hexagonal intermetallic CaAgGa in P6̄m2 by DFT-r2SCAN -> Vzz at the Ga nucleus 10.8 ×10²¹ V/m², quadrupole asymmetry parameter for gallium 0.00, unsigned quadrupole coupling constant (QCC) of Ga 44.6 MHz, highest nuclear quadrupole resonance frequency of gallium 22.3 MHz
trigonal lithium aluminum vanadium fluoride LiAlVF₆ in P3̄1c by r2SCAN+U -> minimum aluminum–fluorine bond distance d_min 1.81 Å, minimum vanadium–fluorine bond distance d_min 2.08 Å, minimum lithium–fluorine bond distance d_min 2.12 Å